PBEsol gives the (10-10) surface of Y2SnC [P63/mmc] (15.5 Å film) an electronic DOS in a window of about ±0.2 eV centered on the Fermi energy of 0.467 states/eV per atom.
r²SCAN gives the (10-10) surface of MoNi2 [P6/mmm] (10.5 Å film) an electronic DOS in a window of about ±0.2 eV centered on the Fermi energy of 1.052 states/eV per atom.
r2SCAN+SOC predicts that the Pt5Ag4(110) surface [I4/mmm, #139] (12.0 Å thick layer) has an electronic DOS in a window of about ±0.2 eV centered on the Fermi energy of 0.767 states/eV per atom.
HSE06 predicts that the Ba3Zn4Ge2(010) surface [C2/m, #12] (8.8 Å thick layer) has an electronic DOS in a window of about ±0.2 eV centered on the Fermi energy of 0.489 states/eV per atom.
LDA predicts that the Au2Ag2SnBi(100) surface [I4mm, #107] (4.1 Å thick layer) (remark: doubtful) has an electronic DOS in a window of about ±0.2 eV centered on the Fermi energy of 0.406 states/eV per atom.
HSE06 gives the Ta2Ni3Zn(10-10) surface [P63/mmc, #194] (12.6 Å thick layer) an electronic DOS in a window of about ±0.2 eV centered on the Fermi energy of 0.653 states/eV per atom.
HSE06 gives the NiAu3(110) surface [P4/mmm, #123] (10.2 Å thick layer) an electronic DOS in a window of about ±0.2 eV centered on the Fermi energy of 0.287 states/eV per atom.
SCAN+rVV10 predicts that a (010) film of BaSi2 (about 8 Å thick, with Ca for the outermost Ba) has an electronic DOS in a window of about ±0.2 eV centered on the Fermi energy of 0.369 states/eV per atom.
BEEF-vdW gives the Pt6Ni5Al(100) surface [C2/m, #12] (12.9 Å thick layer) an electronic DOS in a window of about ±0.2 eV centered on the Fermi energy of 1.258 states/eV per atom, a near-EF spin polarization of -51.07 % and a largest on-site spin moment of 0.643 μ_B.
r²SCAN gives the Co2PtNi3Al6(100) surface [P2/m, #10] (6.1 Å thick layer) (remark: doubtful) an electronic DOS in a window of about ±0.2 eV centered on the Fermi energy of 0.412 states/eV per atom and a near-EF spin polarization of -14.75 %.
r²SCAN predicts that a (110) thin film of SrZrPt2 (thickness t ≈ 10 Å (ordered-cell indices), Ca substitution at the outermost Sr sites) has an electronic DOS in a window of about ±0.2 eV centered on the Fermi energy of 0.575 states/eV per atom.
HSE06 predicts that the WNi3(0001) surface [P63/mmc, #194] (8.4 Å thick layer) has an electronic DOS in a window of about ±0.2 eV centered on the Fermi energy of 0.347 states/eV per atom.